| Crystal | System | Method | Remark | Result |
|---|---|---|---|---|
| bcc-W Σ19 (116)[1-10] symmetric tilt grain boundary containing C | 1.62 solute atoms per nm² | DFT-PBEsol | the same calculation in r2SCAN missed its lab check | lowest segregation energy E_seg,min with respect to the most stable solute site in bulk W (negative if bound) -2.83 eV |
| B diffusion along the coherent interface of W(001) with TiN(001) | matched at 1:1 surface cells, rotated by 0°, TiN strained by 5.9% and 5.9% | DFT-r2SCAN | this method missed its lab check; an idealized interface | segregation energy relative to the most stable site in bulk W (negative = favourable) -1.56 eV |